Computed values

Formula; Space group; Case; Theory; Remark; Result
β-tin-type InSb; I-4m2; (100) surface, 8.7 Å film; PBEsol; -; density of states within about 0.2 eV of the Fermi energy 0.393 states/eV per atom
Li8SbAsV2O12; C2, monoclinic; -; PET-OMat-S (machine-learned potential); not the ground state; bulk modulus B 94 GPa